clean Co(0001), W atom (in F5W; bonded to 5 F, and to Co of the surface) of the adsorbed product of the step WF6 → WF5* + F*, coverage 1.19 × 10¹⁴ cm⁻²
functional: PBEsol ΔSCF on r²SCAN+rVV10 geometries
remark: not checked against measurements; the product may have lower forms; about the mean of a spin-split line; less sure for a transition metal in a compound
XPS chemical shift of W 4f7/2 vs. W bonded to 6 F in WF₆(g) (adsorbate-free surface work function added): -6.42 eV